[r2SCAN] NbTi2Sb (Ama2): cell volume per atom = 17.9 Å³/atom
[r2SCAN+D3(BJ)] SnGaAlI6 (R3), -0.5% [1-100] uniaxial strain: cell volume per atom = 40.9 Å³/atom
[PBEsol] SnGeSi6 (P-42m): bulk modulus K = 81 GPa
[BLYP] Ni4Y2Si2AsP (Amm2): DOS within ~0.4 eV of EF = 0.536 states/eV per atom